Compound; Symmetry; Theory; Average volume per atom [Å³ per atom]
Ni2PtAl3; No. 156; r2SCAN+rVV10; 13.3